Computed values

| formula | symmetry | case | theory | remark | result |
|---|---|---|---|---|---|
| orthorhombic GaBaF₅ | P2₁2₁2₁ | magnesium-on-gallium substitution (Mg(Ga)) | r2SCAN with HSE06 band edges | further charges may be stable | zero phonon line (electron capture at charge 0) 5.44 eV; relaxation energy (electron capture at charge 0) 2.68 eV; mean phonon energy (electron capture at charge 0) 50 meV; lower bound on the Huang Rhys factor (electron capture at charge 0) 53.9; classical barrier to nonradiative capture (electron capture at charge 0) 0.71 eV; emission peak if radiative (electron capture at charge 0) 2.77 eV |
| monoclinic InTaP₂O₁₂S | Cc | antisite indium on the tantalum sublattice (In(Ta)) | r2SCAN with HSE06 band edges | further charges may be stable | zero phonon line (electron capture at charge -1) 2.75 eV; relaxation energy (electron capture at charge -1) 1.36 eV; mean phonon energy (electron capture at charge -1) 79 meV; lower bound on the Huang Rhys factor (electron capture at charge -1) 17.2; classical barrier to nonradiative capture (electron capture at charge -1) 0.36 eV; emission peak if radiative (electron capture at charge -1) 1.39 eV |
| monoclinic bismuth titanate | - | titanium self-interstitial (Tiᵢ) | r2SCAN with HSE06 band edges | further charges may be stable | zero phonon line (hole capture at charge +3) 2.90 eV; relaxation energy (hole capture at charge +3) 0.92 eV; mean phonon energy (hole capture at charge +3) 54 meV; classical barrier to nonradiative capture (hole capture at charge +3) 1.07 eV; emission peak if radiative (hole capture at charge +3) 1.98 eV; emission width at 300 K (hole capture at charge +3) 0.59 eV |
| monoclinic lithium orthoantimonate | P2/c | nitrogen-on-oxygen substitution (N(O)), site 4g at 0.28 0.4 0.51 | r2SCAN with HSE06 band edges | - | zero phonon line (electron capture at charge 0) 2.85 eV; relaxation energy (electron capture at charge 0) 1.24 eV; mean phonon energy (electron capture at charge 0) 68 meV; lower bound on the Huang Rhys factor (electron capture at charge 0) 18.2; classical barrier to nonradiative capture (electron capture at charge 0) 0.52 eV; emission peak if radiative (electron capture at charge 0) 1.61 eV |
| HfTiO4 | P2/c | Dy on Hf's site | r2SCAN with HSE06 band edges | - | zero phonon line (electron capture at charge 0) 4.21 eV; relaxation energy (electron capture at charge 0) 0.97 eV; mean phonon energy (electron capture at charge 0) 58 meV; lower bound on the Huang Rhys factor (electron capture at charge 0) 16.7; classical barrier to nonradiative capture (electron capture at charge 0) 2.69 eV; emission peak if radiative (electron capture at charge 0) 3.23 eV |
| rhombohedral scandium iodide | R3̄ | lithium at an interstitial site (Liᵢ) | r2SCAN+rVV10 with HSE06 band edges | further charges may be stable | zero phonon line (hole capture at charge 0) 2.45 eV; relaxation energy (hole capture at charge 0) 0.39 eV; mean phonon energy (hole capture at charge 0) 23 meV; lower bound on the Huang Rhys factor (hole capture at charge 0) 17.1; classical barrier to nonradiative capture (hole capture at charge 0) 2.76 eV; emission peak if radiative (hole capture at charge 0) 2.06 eV |
| rhombohedral Au₃SbS₃ | R3c | vacant gold site (Va(Au)) | r2SCAN with HSE06 band edges | - | zero phonon line (electron capture at charge 0) 1.59 eV; relaxation energy (electron capture at charge 0) 0.33 eV; mean phonon energy (electron capture at charge 0) 19 meV; lower bound on the Huang Rhys factor (electron capture at charge 0) 17.3; classical barrier to nonradiative capture (electron capture at charge 0) 1.19 eV; emission peak if radiative (electron capture at charge 0) 1.25 eV |
| RbPaS3 | Pm-3m | interstitial Rb | r2SCAN+rVV10 with HSE06 band edges | further charges may be stable | zero phonon line (hole capture at charge 0) 1.72 eV; relaxation energy (hole capture at charge 0) 0.38 eV; mean phonon energy (hole capture at charge 0) 49 meV; lower bound on the Huang Rhys factor (hole capture at charge 0) 7.7; classical barrier to nonradiative capture (hole capture at charge 0) 1.21 eV; emission peak if radiative (hole capture at charge 0) 1.35 eV |